Calculated properties

| crystal | space group | theory | remark | energy per atom referenced to the Cmm2-ordered phase with 58% unlike pairs [meV atom⁻¹] |
|---|---|---|---|---|
| monoclinic Se5Sn4Te3Zn4 | Cm | BEEF-vdW | doubtful: it includes the strain energy of another functional's geometry | -5.391 |